Task: estimate the r2SCAN meta-GGA result for Al₃Te₄ (space group C2/m, #12).
Answer: mean distance from the Al site to its 6 nearest neighbours 2.854 Å

Q: What does r2SCAN+D3(BJ) give for ordered AlGaSe₁.₅Te₁.₅ (space group P2/m, #10)?
A: The mean distance from the Al site to its 6 nearest neighbours is 2.711 Å.

Task: estimate the r2SCAN meta-GGA result for Al2Ga2S5Se (space group C2).
Answer: mean distance from the Al site to its 6 nearest neighbours 2.440 Å